First-principles data

[PBEsol with spin–orbit coupling] HfAu3 (space group Pmmn): relative increase in electrical resistivity with temperature at 300 K = 0.34 % per K, electrical resistivity at 77 K = 4.9 μΩ-cm, resistivity of a 8 nm nanowire along the most favorable of the three axes at 300 K = 27 μΩ-cm, current-weighted carrier mean free path ℓ (300 K) = 7.2 nm, Drude scattering time τ at 300 K = 11 fs, κ_el at 300 K from the Wiedemann–Franz relation = 32 W m⁻¹ K⁻¹
[r2SCAN] Sn2Al2Ba3 (space group Immm): relative increase in electrical resistivity with temperature at 300 K = 0.35 % per K, electrical resistivity at 77 K = 18 μΩ-cm, resistivity of a 8 nm nanowire along the most favorable of the three axes at 300 K = 71 μΩ-cm, current-weighted carrier mean free path ℓ (300 K) = 5.8 nm, Drude scattering time τ at 300 K = 13 fs, κ_el at 300 K from the Wiedemann–Franz relation = 7.6 W m⁻¹ K⁻¹
[r2SCAN] RuRh2Ga3 (space group P4/mmm): relative increase in electrical resistivity with temperature at 300 K = 0.36 % per K, electrical resistivity at 77 K = 1.5 μΩ-cm, resistivity of a 8 nm nanowire along the most favorable of the three axes at 300 K = 30 μΩ-cm, current-weighted carrier mean free path ℓ (300 K) = 22 nm, Drude scattering time τ at 300 K = 24 fs, κ_el at 300 K from the Wiedemann–Franz relation = 83 W m⁻¹ K⁻¹
[r2SCAN] InNi2Er4Ge4 (space group C2/m): relative increase in electrical resistivity with temperature at 300 K = 0.35 % per K, electrical resistivity at 77 K = 8.3 μΩ-cm, resistivity of a 8 nm nanowire along the most favorable of the three axes at 300 K = 58 μΩ-cm, current-weighted carrier mean free path ℓ (300 K) = 7.7 nm, Drude scattering time τ at 300 K = 16 fs, κ_el at 300 K from the Wiedemann–Franz relation = 16 W m⁻¹ K⁻¹
[PBEsol with spin–orbit coupling] LaRh2Sn2 (space group P4/nmm): relative increase in electrical resistivity with temperature at 300 K = 0.34 % per K, electrical resistivity at 77 K = 10 μΩ-cm, resistivity of a 8 nm nanowire along the most favorable of the three axes at 300 K = 47 μΩ-cm, current-weighted carrier mean free path ℓ (300 K) = 3.4 nm, Drude scattering time τ at 300 K = 7.0 fs, κ_el at 300 K from the Wiedemann–Franz relation = 15 W m⁻¹ K⁻¹
[r2SCAN] GaCuPt6 (space group Fm-3m): relative increase in electrical resistivity with temperature at 300 K = 0.35 % per K, electrical resistivity at 77 K = 7.0 μΩ-cm, resistivity of a 8 nm nanowire along the most favorable of the three axes at 300 K = 45 μΩ-cm, current-weighted carrier mean free path ℓ (300 K) = 2.8 nm, Drude scattering time τ at 300 K = 6.2 fs, κ_el at 300 K from the Wiedemann–Franz relation = 21 W m⁻¹ K⁻¹
[r2SCAN] ZnNi4Zr (space group F-43m): relative increase in electrical resistivity with temperature at 300 K = 0.36 % per K, electrical resistivity at 77 K = 5.2 μΩ-cm, resistivity of a 8 nm nanowire along the most favorable of the three axes at 300 K = 49 μΩ-cm, current-weighted carrier mean free path ℓ (300 K) = 5.4 nm, Drude scattering time τ at 300 K = 17 fs, κ_el at 300 K from the Wiedemann–Franz relation = 22 W m⁻¹ K⁻¹
[PBEsol with spin–orbit coupling] full-Heusler SnPd2Sc: relative increase in electrical resistivity with temperature at 300 K = 0.34 % per K, electrical resistivity at 77 K = 12 μΩ-cm, resistivity of a 8 nm nanowire along the most favorable of the three axes at 300 K = 70 μΩ-cm, current-weighted carrier mean free path ℓ (300 K) = 3.1 nm, Drude scattering time τ at 300 K = 4.8 fs, κ_el at 300 K from the Wiedemann–Franz relation = 14 W m⁻¹ K⁻¹
[r2SCAN] W7Ti (space group P4/mmm): relative increase in electrical resistivity with temperature at 300 K = 0.38 % per K, electrical resistivity at 77 K = 0.66 μΩ-cm, resistivity of a 8 nm nanowire along the most favorable of the three axes at 300 K = 20 μΩ-cm, current-weighted carrier mean free path ℓ (300 K) = 24 nm, Drude scattering time τ at 300 K = 25 fs, κ_el at 300 K from the Wiedemann–Franz relation = 140 W m⁻¹ K⁻¹
[r2SCAN] CaPdIn4 (space group Cmcm): relative increase in electrical resistivity with temperature at 300 K = 0.34 % per K, electrical resistivity at 77 K = 3.3 μΩ-cm, resistivity of a 8 nm nanowire along the most favorable of the three axes at 300 K = 27 μΩ-cm, current-weighted carrier mean free path ℓ (300 K) = 11 nm, Drude scattering time τ at 300 K = 11 fs, κ_el at 300 K from the Wiedemann–Franz relation = 46 W m⁻¹ K⁻¹
[r2SCAN] Zr2CN (space group P4/mmm): relative increase in electrical resistivity with temperature at 300 K = 0.47 % per K, electrical resistivity at 77 K = 1.0 μΩ-cm, resistivity of a 8 nm nanowire along the most favorable of the three axes at 300 K = 20 μΩ-cm, current-weighted carrier mean free path ℓ (300 K) = 8.7 nm, Drude scattering time τ at 300 K = 9.0 fs, κ_el at 300 K from the Wiedemann–Franz relation = 52 W m⁻¹ K⁻¹
[r2SCAN] Ga3RuSc (space group Pm-3m): relative increase in electrical resistivity with temperature at 300 K = 0.36 % per K, electrical resistivity at 77 K = 4.9 μΩ-cm, resistivity of a 8 nm nanowire along the most favorable of the three axes at 300 K = 61 μΩ-cm, current-weighted carrier mean free path ℓ (300 K) = 8.2 nm, Drude scattering time τ at 300 K = 13 fs, κ_el at 300 K from the Wiedemann–Franz relation = 25 W m⁻¹ K⁻¹
[r2SCAN] ErNi4B (space group P6/mmm): relative increase in electrical resistivity with temperature at 300 K = 0.38 % per K, electrical resistivity at 77 K = 2.8 μΩ-cm, resistivity of a 8 nm nanowire along the most favorable of the three axes at 300 K = 16 μΩ-cm, current-weighted carrier mean free path ℓ (300 K) = 9.2 nm, Drude scattering time τ at 300 K = 19 fs, κ_el at 300 K from the Wiedemann–Franz relation = 40 W m⁻¹ K⁻¹
[PBEsol with spin–orbit coupling] Ir3WTi4 (space group I4/mmm): relative increase in electrical resistivity with temperature at 300 K = 0.36 % per K, electrical resistivity at 77 K = 6.7 μΩ-cm, resistivity of a 8 nm nanowire along the most favorable of the three axes at 300 K = 46 μΩ-cm, current-weighted carrier mean free path ℓ (300 K) = 4.0 nm, Drude scattering time τ at 300 K = 9.6 fs, κ_el at 300 K from the Wiedemann–Franz relation = 18 W m⁻¹ K⁻¹
[r2SCAN] Mg4IrCu (space group I422): relative increase in electrical resistivity with temperature at 300 K = 0.36 % per K, electrical resistivity at 77 K = 3.2 μΩ-cm, resistivity of a 8 nm nanowire along the most favorable of the three axes at 300 K = 54 μΩ-cm, current-weighted carrier mean free path ℓ (300 K) = 21 nm, Drude scattering time τ at 300 K = 37 fs, κ_el at 300 K from the Wiedemann–Franz relation = 38 W m⁻¹ K⁻¹
[r2SCAN] Hf4C3N (space group Pm-3m): relative increase in electrical resistivity with temperature at 300 K = 0.48 % per K, electrical resistivity at 77 K = 1.3 μΩ-cm, resistivity of a 8 nm nanowire along the most favorable of the three axes at 300 K = 27 μΩ-cm, current-weighted carrier mean free path ℓ (300 K) = 12 nm, Drude scattering time τ at 300 K = 14 fs, κ_el at 300 K from the Wiedemann–Franz relation = 52 W m⁻¹ K⁻¹